Calculated properties

Within PET-MAD-S 1.6+D3(BJ) (machine-learned potential), elpasolite Cs2NaBiBr6 is found to have a K0 of 18 GPa.

Al3 Hf2 Os1 (P6_3/mmc) was studied in MACE-MPA-0 (machine-learned potential), where its K0 equals 169 GPa.

Within r²SCAN, MnFe3B4 (Pmm2) (remark: doubtful) is found to have a K0 of 242 GPa.

Ta1 W7 (Immm) was studied in PET-MAD-S 1.6 (machine-learned potential), where its K0 equals 222 GPa.

Ag1 Al1 Cu1 Ni1 (Pmmm) was studied in EAM (force field) (remark: doubtful: it relaxed to a cell whose proportions differ from the given one's by over 8%), where its K0 equals 119 GPa.

B2 Cu2 S1 Se3 (C2) (C2 ordering, 42% unlike pairs) was studied in MACE-MPA-0+D3(BJ) (machine-learned potential), where its K0 equals 100 GPa.

Within r²SCAN, Co1 Mo1 Ta1 Ti1 (Imm2) is found to have a K0 of 185 GPa.

Ba1 O6 Pb1 Te1 (P312) was studied in MACE-MPA-0 (machine-learned potential), where its K0 equals 74 GPa.

As2SeSBr2 (Pm) was studied in PET-OMat-S+D3(BJ) (machine-learned potential), where its K0 equals 21 GPa.

Within MACE-MPA-0 (machine-learned potential), Co1 Ge1 Ni3 Ta1 (P3m1) is found to have a K0 of 215 GPa.

Co1 Ni3 V2 (P4/mmm) was studied in PBEsol, where its K0 equals 228 GPa.

Within r²SCAN, Ag2 Br2 Hg1 I2 (P1) is found to have a K0 of 14 GPa.

Within HSE06, Al3B3Sb4As2 (P3m1) is found to have a K0 of 78 GPa.

Co2 Mo3 Ni1 Si3 (P3m1) was studied in PBEsol, where its K0 equals 206 GPa.

Within PBEsol, LiNbTe2 (P63/mmc) is found to have a K0 of 56 GPa.

Within PET-OMat-S (machine-learned potential), NdRu2AsP (I4mm) is found to have a K0 of 109 GPa.